Simulation summary

| compound | system | functional | remark | result |
|---|---|---|---|---|
| OH-terminated amorphous HfO2 (6.7 OH nm⁻²) | GaCl3 adsorbed, at a gas pressure of 10 Pa, in a 1.19 nm² simulation cell | transition-state theory on rev-vdW-DF2//r2SCAN+rVV10 | not checked against measurements; includes a surface proton's move; one patch of a glass that a learned potential made | log10 of the equilibrium fractional coverage by the intact molecule, ignoring reactions (250 °C) 0.0 |
| bare TiN(100) | reaction [C6H5N]H* + TiBr4 → [C6H5N]TiBr3* + HBr at a full inhibitor layer of aniline (bound by aniline → C6H6N* + ½ H2; 4.5 per nm²), less one molecule per cell,, 1.78 nm² cell, gas at 10 Pa | transition-state theory on optB88-vdW//r2SCAN+rVV10 | not checked against measurements; from a constrained structure, not a true saddle; the top may be a constrained point on the way into the layer; with estimated vibrations | log10 of the rate constant of the reaction from the adsorbed state in s⁻¹ (400 °C) 6.7; log10 of the reaction probability per collision (400 °C) -5.5 |
| bare W(110) | reaction WF6 → WF5* + F* at a full inhibitor layer of bis(dimethylamino)dimethylsilane (bound by SiMe2(NMe2)2 → SiC4H12N* + C2H6N*; 1.3 per nm²), 1.48 nm² cell, gas at 10 Pa | transition-state theory on optB88-vdW//r2SCAN+rVV10 | not checked against measurements; from a constrained structure, not a true saddle; the inhibitors move aside, over an unknown barrier; the top may be a constrained point on the way into the layer; with estimated vibrations | log10 of the rate constant of the reaction from the adsorbed state in s⁻¹ (400 °C) 7.3 |
| amorphous WO3 with 4.1 OH per nm² (a model of tungsten's native oxide), carrying the product of O-H* + Mo(cht)(CO)3 → O-Mo(CO)3(cht·H)* | reaction Mo(CO)3(cht·H)* + H2 → MoH(CO)3(cht·H)* + H* (with that H on an atom that held the fragment), 1.46 nm² cell | HSE06-D3(BJ)//r2SCAN+rVV10 | not checked against measurements; a product has no bond to the surface, and might desorb; one patch of a glass that a learned potential made; other bonds change too; the precursor's own reaction is doubtful | reaction energy (from the separated reactants to the adsorbed products) -0.14 eV |
| disordered RuO2 layer on Ru(0001), with 3.8 OH per nm² (a model of ruthenium's native oxide) | reaction O-H* + Ru(EtCp)2 → O-Ru(EtCp)* + EtCpH (Ru(EtCp)2 = bis(ethylcyclopentadienyl)ruthenium) at a full inhibitor layer of bis(dimethylamino)dimethylsilane (bound by SiMe2(NMe2)2 + H* → SiC4H12N* + C2H7N; 1.9 per nm²), in-plane cell area 1.57 nm² | r2SCAN+rVV10 | a spectator ligand has slipped on or left its metal; one patch of a glass that a learned potential made | reacting H-C distance at the transition state 1.28 Å; reacting Ru-O distance at the transition state 2.03 Å; reacting O-H distance at the transition state 1.47 Å; reacting Ru-C distance at the transition state (shortest of 5) 2.15 Å; reacting Ru-C distance at the transition state (longest of 5) 2.38 Å |
| wurtzite CoO(0001) with 5.7 bridging OH per nm² (a model of cobalt's native oxide) | reaction C3H9OSi* + H* → C3H10OSi at a full inhibitor layer of (dimethylamino)trimethylsilane (bound by SiMe3(NMe2) + H* → SiC3H9* + C2H7N; 2.8 per nm²), 1.40 nm² cell | optB88-vdW//r2SCAN+rVV10 | r2SCAN+rVV10 missed its lab check on layers' densities and losses; this method nearly closes the oxide's gap | reaction energy (to the adsorbed products) 0.92 eV; reaction energy (to the separated products) 2.08 eV; desorption energy of the gaseous product 1.16 eV |
| hydroxylated monoclinic ZrO2(-111), with 4.5 bridging OH per nm², carrying the product of Ru(acac)2(CO)2 → Ru(acac)(CO)2* + acac* | reaction Ru(acac)(CO)2* + H2 → RuH(CO)2* + Hacac, in-plane cell area 1.33 nm² | r2SCAN+rVV10 | not checked against measurements; a higher saddle may lie on the way; the precursor's own reaction is doubtful | activation barrier (from the adsorbed state) 1.34 eV; transition-state energy (relative to the separated reactants) 1.26 eV |
| OH-terminated amorphous SiO2 (4.1 OH nm⁻²) | HfCl4 adsorbed on a full inhibitor layer of (dimethylamino)dimethyl(3,3,3-trifluoropropyl)silane (bound by SiMe2(C2H4CF3)(NMe2) + H* → SiC5H10F3* + C2H7N; 2.1 per nm²), in-plane cell area 1.45 nm² | rev-vdW-DF2//r2SCAN+rVV10 | not checked against measurements; one patch of a glass that a learned potential made; the slab has a lower form | molecular adsorption energy (negative if bound) -0.41 eV |
| OH-passivated 4H-SiC(0001) (one Si–OH bond per topmost Si) | reaction O-H* + HfCp(NMe2)3 → O-Hf(NMe2)3* + CpH (HfCp(NMe2)3 = (cyclopentadienyl)tris(dimethylamido)hafnium), at a gas pressure of 10 Pa, in a 0.98 nm² simulation cell | transition-state theory on rev-vdW-DF2//r2SCAN+rVV10 | this method missed its lab check on sticking probabilities; on the hexagonally stacked one of this polytype's two terraces; the saddle may be that of another motion; with estimated vibrations | log10 of the rate constant of the reaction from the adsorbed state in s⁻¹ (250 °C) -6.3 |
| bare Cu(111) as against amorphous HfO2 with 6.7 × 10¹⁴ OH/cm² | initial uptake of bis(cyclopentadienyl)dimethylhafnium with no inhibitor, precursor pressure of 10 Pa | transition-state theory on r2SCAN+rVV10 (no better than guessing on published processes) | this method missed its lab check on sticking probabilities; first steps on ideal surfaces, not a film's selectivity; one patch of a glass that a learned potential made; the limits are for a further step that takes 1 s or no time; this approach missed its lab check on selectivity; uptake on Cu(111) may be too high | lower limit of log10 of the uptake rate on Cu(111) over that on HfO2 (150 °C) -4.5; lower limit of log10 of the uptake rate on Cu(111) over that on HfO2 (250 °C) -3.2; lower limit of log10 of the uptake rate on Cu(111) over that on HfO2 (350 °C) -2.4; upper limit of log10 of the uptake rate on Cu(111) over that on HfO2 (150 °C) -0.5; upper limit of log10 of the uptake rate on Cu(111) over that on HfO2 (250 °C) -0.3; upper limit of log10 of the uptake rate on Cu(111) over that on HfO2 (350 °C) -0.1 |
| bare Cu(111) slab | reaction [C4H7O2]* + Hf(NMe2)4 → NMe2* + [C4H7O2]Hf(NMe2)3* (Hf(NMe2)4 = tetrakis(dimethylamido)hafnium) at a full inhibitor layer of butanoic acid (bound by nPrCOOH → C4H7O2* + ½ H2; 6.1 per nm²), less one molecule per cell,, in-plane cell area 1.48 nm² | r2SCAN+rVV10 | not checked against measurements | transition-state energy (relative to the separated reactants) 1.74 eV; activation barrier (from the adsorbed state) 2.36 eV |
| bare Ru(0001) slab | dimethylbis(methylcyclopentadienyl)hafnium adsorbed on a full inhibitor layer of butanethiol (bound by BuSH → C4H9S* + ½ H2; 5.7 per nm²), less one molecule per cell,, in-plane cell area 1.57 nm² | transition-state theory on r2SCAN+rVV10 | not checked against measurements; with estimated vibrations | Arrhenius activation energy of molecular desorption (250 °C) 0.59 eV; log10 of the prefactor of molecular desorption in s⁻¹ (250 °C) 18.4; log10 of the rate constant of molecular desorption in s⁻¹ (150 °C) 11.4; log10 of the rate constant of molecular desorption in s⁻¹ (250 °C) 12.7 |
| bare Co(0001) | reaction Ru(acac)2(CO)2 → C12H13O6Ru* + H* (by C-H scission; Ru(acac)2(CO)2 = bis(acetylacetonato)dicarbonylruthenium), 1.47 nm² cell, gas at 10 Pa | transition-state theory on optB88-vdW//r2SCAN+rVV10 | r2SCAN+rVV10 missed its lab check on sticking probabilities; a higher saddle may lie on the way; an unconfirmed saddle; crowded by its periodic images; from a constrained structure, not a true saddle; the adsorbed molecule has a nearly broken bond | log10 of the net rate per site in s⁻¹, ignoring competing reactions (150 °C) 4.1; log10 of the net rate per site in s⁻¹, ignoring competing reactions (250 °C) 4.1; log10 of the net rate per site in s⁻¹, ignoring competing reactions (350 °C) 4.0; log10 of the net rate per site in s⁻¹, ignoring competing reactions (450 °C) 4.0 |
| 2×1-reconstructed Ge(100) with both atoms of each dimer terminated by one H apiece | reaction MoF6 → MoF5* + F*, in-plane cell area 1.28 nm² | optB88-vdW//r2SCAN+rVV10 | r2SCAN+rVV10 missed its lab check on barriers; a structure isn't fully relaxed; its electronic state is in doubt | transition-state energy (relative to the separated reactants) 0.87 eV |
| clean C54 TiSi2(001) versus amorphous SiO2 with 4.1 OH groups per nm² | initial uptake of (2,4-dimethylpentadienyl)(ethylcyclopentadienyl)ruthenium with no inhibitor, precursor pressure of 10 Pa | transition-state theory on optB88-vdW//r2SCAN+rVV10 (no better than guessing on published processes) | r2SCAN+rVV10 missed its lab check on sticking probabilities; first steps on ideal surfaces, not a film's selectivity; one patch of a glass that a learned potential made; the slab has a lower form; this approach missed its lab check on selectivity; uptake on SiO2 is rough; uptake on TiSi2(001) may be too high | log10 of the uptake rate on TiSi2(001) over that on SiO2 (250 °C) 4.3; log10 of the uptake rate on TiSi2(001) over that on SiO2 (350 °C) 3.4 |
| a-Si3N4 with an areal density of 4.3 per nm² for NH2 and 4.3 per nm² for NH | (cyclopentadienyl)tris(dimethylamido)hafnium adsorbed on a full inhibitor layer of octylphosphonic acid (bound by OctPO3H2 + NH2* → PC8H18O3* + NH3; 4.3 per nm²), less one molecule per cell,, at a gas pressure of 10 Pa, in a 1.16 nm² simulation cell | transition-state theory on r2SCAN+rVV10 | not checked against measurements; one patch of a glass that a learned potential made; the reference layer relaxed to a lower form; the slab has a lower form; with estimated vibrations | log10 of the equilibrium fractional coverage by the intact molecule, ignoring reactions (250 °C) -9.1 |
| amorphous Ta2O5 with 4.7 OH per nm², carrying the product of O-H* + Ru(dmpd)2 → O-Ru(dmpd)* + Hdmpd | reaction Ru(dmpd)* + H2 → RuH* + Hdmpd, 1.27 nm² cell, gas at 10 Pa | transition-state theory on ωB97M-V//r2SCAN+rVV10 | not checked against measurements; one patch of a glass that a learned potential made; the precursor's own reaction is doubtful; the reference surface relaxed to a lower form; the slab has a lower form | Arrhenius activation energy of desorption of the gaseous product (250 °C) 3.27 eV; log10 of the rate constant of desorption of the gaseous product in s⁻¹ (250 °C) -11.3 |
| bare Mo(110) slab | reaction C5H14NSi* → CH2* + C4H12NSi* at a full inhibitor layer of (dimethylamino)trimethylsilane (bound by SiMe3(NMe2) → SiC5H14N* + ½ H2; 2.0 per nm²), in-plane cell area 1.54 nm² | RPBE//r2SCAN+rVV10 | r2SCAN+rVV10 missed its lab check on layers' densities and losses; the products may lie far above their lowest places | reaction energy (to the adsorbed products) -0.03 eV |
| clean c-TaN(100), distorted | reaction MoO2Cl2 → MoO2Cl* + Cl* at a full inhibitor layer of acetic acid (bound by AcOH → C2H3O2* + ½ H2; 5.2 per nm²), at a gas pressure of 10 Pa, in a 1.54 nm² simulation cell | transition-state theory on r2SCAN+rVV10 | not checked against measurements; no saddle was found; the adsorbed precursor is ionized, so this holds only at about one per cell; the ideal slab's distortion is peculiar to this cell; the product can fall back, so it assumes a further step that takes 1 s; the products lie above the transition state; with estimated vibrations | log10 of the net rate per site in s⁻¹, ignoring competing reactions (250 °C) -23.8; log10 of the net rate per site in s⁻¹, ignoring competing reactions (400 °C) -21.8; log10 of the net rate per site in s⁻¹, ignoring competing reactions (550 °C) -20.6 |
| unpassivated (111)-oriented CoSi2 with a terminal Si-Co-Si trilayer | MoO2Cl2 adsorbed on a full inhibitor layer of butanethiol (bound by BuSH → C4H9S* + H*; 3.6 per nm²), less one molecule per cell,, in-plane cell area 1.10 nm² | r2SCAN+rVV10 | - | shortest distance from the molecule's O to the surface's Co 2.01 Å; shortest distance from the molecule's Mo to the surface's Si 2.51 Å; shortest distance from the molecule's O to the surface's Si 1.66 Å; height of the precursor's Mo above the undisturbed layer's top heavy atom -4.0 Å; net Bader charge of the adsorbed molecule -1.43 e |
| OH-terminated amorphous Al2O3 (7.2 OH nm⁻²) | reaction SiMe2Cl2 → SiMe2Cl* + Cl* (with one of the surface's OH pulled off it and onto the Si in the product's settled form, so that the unit has no bond to the surface; SiMe2Cl2 = dichlorodimethylsilane), at a gas pressure of 10 Pa, in a 1.11 nm² simulation cell | transition-state theory on rev-vdW-DF2//r2SCAN+rVV10 | this method missed its lab check on sticking probabilities; a lower path may exist; a product has no bond to the surface, and might desorb; one patch of a glass that a learned potential made; the product can fall back, so it assumes a further step that takes 1 s; the slab has a lower form; with estimated vibrations | log10 of the net rate per site in s⁻¹, ignoring competing reactions (150 °C) -6.0; log10 of the net rate per site in s⁻¹, ignoring competing reactions (250 °C) -5.0; log10 of the net rate per site in s⁻¹, ignoring competing reactions (350 °C) -4.5; log10 of the net rate per site in s⁻¹, ignoring competing reactions (450 °C) -5.3 |
| OH-terminated amorphous InGaZnO4 (6.9 OH nm⁻²) | reaction RuCp2 → Ru(C5H5)* + C5H5* (RuCp2 = bis(cyclopentadienyl)ruthenium), in-plane cell area 1.16 nm² | r2SCAN+rVV10 | this method missed its lab check on barriers; one patch of a glass that a learned potential made; other bonds change too; the saddle may be that of another motion; the slab has a lower form | activation barrier (from the adsorbed state) 2.52 eV; transition-state energy (relative to the separated reactants) 1.50 eV |
| bare Ir(111) slab | MoO2Cl2 adsorbed on a full inhibitor layer of aniline (bound by aniline → aniline*; 1.3 per nm²), less one molecule per cell,, at a gas pressure of 10 Pa, in a 1.59 nm² simulation cell | transition-state theory on optB88-vdW//r2SCAN+rVV10 | not checked against measurements; a better pose may have been missed; with estimated vibrations | log10 of the equilibrium fractional coverage by the intact molecule, ignoring reactions (400 °C) 0.0 |
| amorphous TiO2 with 4.1 OH per nm², carrying the product of Ru(acac)2(CO)2 → Ru(acac)2(CO)* + CO | H2 adsorbed, in-plane cell area 1.46 nm² | r2SCAN+rVV10 | not checked against measurements; one patch of a glass that a learned potential made | molecular adsorption energy (negative if bound) -0.09 eV |